B substituting for Si at the Σ3 (111)[1-10] symmetric tilt grain boundary in diamond-cubic Si, substituting on the most compressed Si site, charge -1, one solute atom per 1.16 nm²
functional: r²SCAN
remark: not checked against measurements; no finite-size charge correction
solute segregation energy, referenced to a substitutional site in bulk Si (negative values favour segregation): 0.02 eV